First-principles data

Q: What does DFT (PBE) give for the (100) ordered CoGe0.5Si0.5 surface (P21) (film thickness 8.9 Å)?
A: The electron work function is 4.49 eV.

Q: What does DFT (PBE) give for the (11-20) Ga2Al2N3P surface (P3m1) (film thickness 8.3 Å)?
A: The calculated E_gap is 0.79 eV.

Task: estimate the DFT (r2SCAN) result for In2Ga2AsSc3N8 (Pm).
Answer: electronic density of states near the Fermi level (within about 0.4 eV) 0.040 states/eV per atom

Task: estimate the MS2 result for K2PbO3 (Cmcm) (remark: doubtful: it includes the strain energy of another functional's geometry).
Answer: heat of formation -1.34 eV/atom

Q: What does WC give for MgAu (R-3m)?
A: The electronic density of states near the Fermi level (within about 0.4 eV) is 0.279 states/eV per atom.

Q: What does DFT (PBE) give for Ga substituting for Ge (site 1 of 2) in HfGe2SiO8 (Pmmm) (sublattice concentration 1/6)?
A: The length of lattice vector a is 2.948 Å, the b lattice parameter is 6.358 Å, the cell parameter along the c axis is 6.546 Å, the mean distance between the dopant and its 6 nearest neighbours is 2.021 Å and the relative change in volume per atom is 0.855 %.

Task: estimate the DFT (PBE) result for a slab cut parallel to the (110) plane of ScSe (~12 Å thick).
Answer: electron work function 3.14 eV

Task: estimate the PBE0@PBE result for the (010) ordered Sn0.5Si0.5O2 surface (Cmmm) (film thickness 13.0 Å).
Answer: E_vac − E_VBM 9.01 eV

Task: estimate the SevenNet-l3i5 (machine-learned potential) result for a neutral Se-on-Sb antisite in NaSbSeTe (R3m) (28-atom cell, from the pure elements).
Answer: E_form 0.86 eV

Task: estimate the DFT (r2SCAN) result for In2Ga9GeAs12 (P3m1) (middle impurity pair).
Answer: energy of the pair relative to the two isolated defects 0.051 eV

Q: What does DFT (PBEsol) give for a neutral vacancy on the Co sublattice in CoNiSi4 (P4/mmm) (-1% biaxial strain in the (001) plane, 24-atom supercell)?
A: The electronic density of states near the Fermi level (within about 0.4 eV) is 0.229 states/eV per atom.

Task: estimate the DFT (PBE) result for the (100) ordered NiGe0.5Si0.5 surface (P21) (film thickness 4.6 Å).
Answer: electronic density of states near the Fermi level (within about 0.2 eV) 0.416 states/eV per atom